Computed values

Within r²SCAN, Ag2 Sn1 (I4/mmm, no. 139) is found to have a density of states within about 0.2 eV of the Fermi level of 0.323 states/eV per atom. Within HISS, the (11-20) facet of Ca1 Pt4 Sn2 Y1 (P-6m2, no. 187) (11.3 Å thin film) is found to have a calculated band gap of 0.00 eV. Fe1 Pt5 (P-62m, no. 189) was studied in SevenNet-0 (machine-learned potential), where its formation energy equals -0.05 eV per atom. Within LDA, the (010) facet of C3 Mo2 W4 (Cm, no. 8) (18.0 Å thin film) is found to have a work function of 4.48 eV. Al2 In1 Sb3 (Cmc21, no. 36) was studied in GGA-PBEsol, where its formation energy equals -0.09 eV per atom. Within HSE, the (11-20) facet of Ce1 O6 Ti2 (P-31m, no. 162) (10.1 Å thin film) is found to have a calculated band gap of 3.73 eV. In experiments on bulk Ce1 O6 Ti2 (C2/m), the band gap is 2.7 eV. Within r²SCAN, vanadium incorporated on the Ta sublattice (site 3 of 3) in C2 Ta1 Ti1 (P4mm, no. 99) (substitution level 1/12) is found to have a lattice constant a of 3.107 Å, a lattice constant c of 13.14 Å, a mean distance from the doped site to its 6 nearest neighbours of 2.163 Å and a change in volume per atom of -0.829 %. Within HSE12s, a (001) surface slab of As1 Mg1 Pd2 (approximately 8 Å thick, indexed in the ordered unit cell, with Cd on the outermost Mg sites) is found to have a density of states within about 0.2 eV of the Fermi level of 0.375 states/eV per atom. Ga2S2Te (I41md) was studied in LDA, where its calculated widest gap near the Fermi level equals 1.976 eV and its calculated gap between filled and empty levels equals 1.976 eV. Si incorporated on the Sb sublattice in Be1 Na1 Sb1 (P63/mmc, no. 194) (substitution level 1/8) was studied in r²SCAN (remark: doubtful), where its net spin moment of the cell equals 0.274 μB and its largest spin moment on one atom equals 0.059 μB. Within optB88-vdW, a neutral Zn antisite on the Sb site in Sb3 Sr1 Zn3 (R-3, no. 148) (pure-element reservoirs, 28-atom supercell) (remark: doubtful: it includes the strain energy of another functional's geometry) is found to have a formation energy of 0.92 eV. Within BLYP, InGa4AlN3As3 (P3) (remark: doubtful: it includes the strain energy of another functional's geometry) is found to have an energy of mixing from Ga5AlN3As3 and In5AlN3As3 in the P31m structure of -66.50 meV/atom.